Simulation summary

TiS2 in P-3m1, trigonal, +1% isotropic strain within the (0001) plane by GFN1-xTB (tight binding) (remark: doubtful: it relaxed to a cell whose proportions differ from the given one's by over 8%) => lowest zone-center optical phonon frequency (negative if imaginary) 218.3 cm-1
Ni3Ag3Sn2 in P-4m2, tetragonal by PBEsol => N(E) within ~0.2 eV of EF 0.573 states/eV per atom